Simulation summary

[r2SCAN+rVV10] a free-standing (010) film of 6 cation layers cut from antipolar orthorhombic (Pbca) Hf0.5Zr0.5O2, indexed on a 10.0 × 5.2 × 5.1 Å cell, Hf and Zr in alternate planes, at -3% biaxial strain, bare (remark: not checked against measurements): average bond length d_avg in cation layer 1 from the surface (mean of both sides of the slab) = 2.046 angstrom, average bond length d_avg in cation layer 2 from the surface (mean of both sides of the slab) = 2.117 angstrom, average bond length d_avg in cation layer 3 from the surface (mean of both sides of the slab) = 2.123 angstrom
[r2SCAN+rVV10] a free-standing (001) film of 6 cation layers cut from polar orthorhombic (Pca21) ZrO2, polar axis c, 1×2 cell, with 3 × (OH⁻ added on the positive face and H⁺ added on the negative face) per 53 Å² cell (remark: not checked against measurements): mean bond length in cation plane 1 from the P+ surface = 2.108 angstrom, mean bond length in cation plane 2 from the P+ surface = 2.148 angstrom, mean bond length in cation plane 3 from the P+ surface = 2.147 angstrom, mean bond length in cation plane 4 from the P+ surface = 2.148 angstrom, mean bond length in cation plane 5 from the P+ surface = 2.145 angstrom, mean bond length in cation plane 6 from the P+ surface = 2.110 angstrom
[r2SCAN+rVV10] Pca2_1 HfO2 (111) slab in vacuum (4 cation layers), polar axis along c, 4 H2O adsorbed on each surface and 1 H⁺ transferred from the positive to the negative surface per 45 Å² cell (remark: not checked against measurements): mean bond length in cation plane 1 from the P+ surface = 2.138 angstrom, mean bond length in cation plane 2 from the P+ surface = 2.130 angstrom, mean bond length in cation plane 3 from the P+ surface = 2.130 angstrom, mean bond length in cation plane 4 from the P+ surface = 2.131 angstrom